## hexagonal Pd₃InSn₂ (P6/mmm), in the unit cell of Ni₃InSn₂
PBEsol results
calculated band gap: 0.00 eV

## tetragonal CaLaNi₄As₄ (P4/mmm)
r²SCAN results
elastic constant C33: 107.9 GPa
elastic constant C44: 48.60 GPa
Poisson's ratio (Hill average): 0.308
longitudinal speed of sound in a polycrystal: 4.696 km/s
transverse speed of sound in a polycrystal: 2.476 km/s
elastic Debye temperature: 321.4 K